formula  space group  case  theory  remark  lowest optical phonon at the zone centre (negative if imaginary) [cm⁻¹]
Ga5P4As  R3m  -  DFT (PBE)  -  52.87
PbZnSeTe  Pmm2  -  PET-OMat-S+D3(BJ) (machine-learned potential)  -  -62.69
cadmium telluride  -  uniaxial strain ε = +1.2% along [001]  PET-OMat-S+D3(BJ) (machine-learned potential)  -  138.9
aluminum indium phosphide Al3InP4  P-43m, cubic  +1% (001) biaxial strain  DFT (PBEsol)  -  91.95
strontium silver arsenide SrAgAs  P63/mmc, hexagonal  uniaxial strain ε = +2.4% along [1-100]  PBE+D3(BJ)  doubtful: differences from other cells or methods may come from unequal k-meshes, smearings or other settings  39.57
HfN8Si5  R-3m, rhombohedral  -  SevenNet-l3i5+D3(BJ) (machine-learned potential)  -  129.0
HfNbN2  P-6m2  -  DFT (PBEsol)  -  140.0
platinum cobalt silicide PtCoSi2  Pmn21, orthorhombic  -  MACE-MPA-0 (machine-learned potential)  -  71.03
zirconium diselenide  -  atomically thin sheet  r2SCAN meta-GGA  -  110.8
beryllium  P63/mmc, hexagonal  -1.6% (0001) biaxial strain  PET-MAD-S 1.6 (machine-learned potential)  -  468.4
2H-copper gallium oxide  P63/mmc, hexagonal  -  PET-OMAD-S (machine-learned potential)  -  47.11
antiperovskite InNSc3  -  -  DFT (PBE)  -  147.3